DFT results

VCuCl2F [C2/m], at 6 GPa by WC+U -> net moment 0.0 μB per atom
Au1 Cr2 Fe1 O4 [C2/m] by DFT-HSE06 -> net moment 1.1 μB per atom
Ti3CN2 [P-3m1], +1% biaxial strain in the (0001) plane by CHGNet 0.3.0 (machine-learned potential) -> volume 10 Å³ per atom
As1 Bi1 O6 Ru2 [R3] by DFT-PBEsol -> volume 12 Å³ per atom